First-principles data

compound	space group	case	method	remark	result
tetragonal Ca4Bi2Te	I-42d	hole carriers	r2SCAN+SOC	The undoped crystal's own electrons and holes change the coefficient by 10 μV/K or more up to 10¹⁸ per cm³ at 900 K, and the second set's often at heavier doping and lower temperature too. Those values hang on the gap, and on giving electrons and holes the same relaxation time. r2SCAN usually makes a gap too narrow. HSE06 gives these bands a gap of 1.19 eV	Seebeck coefficient at 600 K (doping 1e+18 per cm³) 455 μV/K; Seebeck coefficient at 600 K (doping 1e+19 per cm³) 268 μV/K; Seebeck coefficient at 600 K (doping 1e+20 per cm³) 123 μV/K
LaMnO4	P21/c	-	r2SCAN+U	-	isochoric specific heat at 298 K 0.444 J/(g K)
tetragonal Ag5(AsO4)Se	P4/nmm	-	DFT-r2SCAN	-	electronic permittivity 6.57; ionic permittivity 7.47; refractive index 2.56; birefringence 0.211; reflectance below the gap 0.192; electronic polarisability 27.9 Å³ per formula unit
Ca2V3O8	P63	-	r2SCAN+U	-	rms displacement along one axis at 0 K (Ca) 0.048 Å; rms displacement along one axis at 0 K (V) 0.042 Å; rms displacement along one axis at 0 K (O) 0.056 Å